Computed values

Task: estimate the r2SCAN meta-GGA result for ilmenite-type zinc metagermanate (R-3, #148).
Answer: volume 10 Å³ per atom

Task: estimate the r2SCAN+U result for a substitutionally disordered alloy of V$_{0.75}$Rh$_{0.25}$O$_2$ (Pmma, #51) (remark: The cell didn't keep the structure that is given, since the atoms of one kind of site moved 0.17 Å together, so its values are those of a distorted form).
Answer: volume 10 Å³ per atom